Calculated properties

Task: estimate the optB88-vdW result for TiAl3-type Pd3In (space group I4/mmm) (at 7.5 GPa).
Answer: density of states within about 0.2 eV of the Fermi level 0.381 states/eV per atom and mean Fermi velocity 6.844 10⁵ m/s

Task: estimate the DFT-LDA result for ZrSSe (space group P-3m1) (at the lattice parameters of PtSSe) (remark: doubtful: it relaxed to a cell whose proportions differ from the given one's by over 8%).
Answer: density of states within about 0.2 eV of the Fermi level 0.211 states/eV per atom

Q: What does PBEsol+SOC give for MoCdN2 (space group P6_3mc) (at the lattice parameters of ZnMoN2)?
A: The density of states within about 0.2 eV of the Fermi level is 0.065 states/eV per atom.

Task: estimate the r2SCAN meta-GGA result for LuTe (space group P-6m2) (at the lattice parameters of ZrTe).
Answer: density of states within about 0.2 eV of the Fermi level 0.904 states/eV per atom and mean Fermi velocity 4.036 10⁵ m/s

Q: What does r2SCAN meta-GGA give for SnCuNb2 (space group P4/mmm)?
A: The density of states within about 0.2 eV of the Fermi level is 0.412 states/eV per atom, the Drude plasma energy (mean over directions) is 5.146 eV, the Drude plasma energy (in the basal plane) is 5.348 eV, the Drude plasma energy (along c) is 4.716 eV, the resistivity times mean free path, ρλ (mean over directions) is 12.95 10⁻¹⁶ Ω m² and the resistivity times mean free path, ρλ (in the basal plane) is 12.73 10⁻¹⁶ Ω m².

Task: estimate the HSE06 hybrid DFT result for In3Sn (space group I4/mmm) (remark: doubtful: it relaxed to a cell whose proportions differ from the given one's by over 8%).
Answer: density of states within about 0.2 eV of the Fermi level 0.387 states/eV per atom and mean Fermi velocity 11.67 10⁵ m/s

Q: What does r2SCAN meta-GGA give for AlMn3Cr2 (space group P4/mmm)?
A: The density of states within about 0.2 eV of the Fermi level is 0.493 states/eV per atom.

Q: What does HSE06 hybrid DFT give for Nb3B4 (space group Immm)?
A: The density of states within about 0.2 eV of the Fermi level is 0.253 states/eV per atom.

Task: estimate the r²SCAN+rVV10 result for GaZn2Ag (space group R3m).
Answer: density of states within about 0.2 eV of the Fermi level 0.264 states/eV per atom and mean Fermi velocity 10.41 10⁵ m/s

Task: estimate the DFT (PBEsol) result for Au2CdGeTe4 (space group I-42m).
Answer: density of states within about 0.2 eV of the Fermi level 0.148 states/eV per atom, shear modulus (Hill average) 14.79 GPa, Young's modulus (Hill average) 40.54 GPa, elastic constant C11 65.28 GPa, elastic constant C12 46.72 GPa and elastic constant C13 46.72 GPa

Q: What does r²SCAN+SOC give for SnSi4Ge2C (space group Pm)?
A: The density of states within about 0.2 eV of the Fermi level is 0.101 states/eV per atom.

Q: What does AM05 give for HfAlC2 (space group P4/mmm)?
A: The density of states within about 0.2 eV of the Fermi level is 0.588 states/eV per atom and the mean Fermi velocity is 4.483 10⁵ m/s.

Q: What does HSE06 hybrid DFT give for Ba2Zn2SiGa (space group P-6m2)?
A: The density of states within about 0.2 eV of the Fermi level is 0.476 states/eV per atom.

Q: What does DFT (PBEsol) give for Ni3In2Bi (space group P6/mmm)?
A: The density of states within about 0.2 eV of the Fermi level is 0.679 states/eV per atom, the shear modulus (Hill average) is 44.05 GPa, the Young's modulus (Hill average) is 117.2 GPa, the elastic constant C11 is 171.8 GPa, the elastic constant C12 is 107.9 GPa and the elastic constant C13 is 71.46 GPa.

Q: What does DFT-LDA give for kotulskite (PdTe) (space group P6_3/mmc)?
A: The density of states within about 0.2 eV of the Fermi level is 0.499 states/eV per atom and the mean Fermi velocity is 5.963 10⁵ m/s.

Task: estimate the HISS result for NiIr2 (space group P-3m1) (+2% axial strain along [11-20] at fixed cross-section).
Answer: density of states within about 0.2 eV of the Fermi level 0.435 states/eV per atom, spin polarisation near the Fermi level 15.21 %, largest spin moment on one atom 1.390 μB, energy relative to the unstrained cell 10.05 meV/atom and uniaxial stress, positive in tension 11.45 GPa